First-principles data

Task: estimate the EAM (force field) result for Co<sub>3</sub>NiCu (space group R3m).
Answer: average volume per atom 11.2 Å3/atom

Q: What does PET-OMat-S+D3(BJ) (machine-learned potential) give for Ga<sub>2</sub>AlN<sub>3</sub> (space group P3m1) (+0.5% (0001) biaxial strain)?
A: The average volume per atom is 11.2 Å3/atom.